tetragonal Mn$_4$PbSc$_4$Si$_3$ (I4mm), collinear AFM, moments changing sign from one (110) plane to the next | r²SCAN | average DOS within approximately ±0.4 eV of the Fermi level 0.777 states/eV per atom | largest atomic spin magnetic moment 2.481 Bohr magnetons
Ta6W5Nb (Immm), -1% biaxial strain in the (001) plane | LDA | average DOS within approximately ±0.4 eV of the Fermi level 0.845 states/eV per atom
monoclinic ordered Ti$_2$GaSn$_{2.5}$Ge$_{0.5}$ (Cm) | HSE06 | average DOS within approximately ±0.4 eV of the Fermi level 0.306 states/eV per atom
tetragonal CoGe$_4$Hf$_4$Ni$_3$ (I-42m) | PBEsol | average DOS within approximately ±0.4 eV of the Fermi level 0.623 states/eV per atom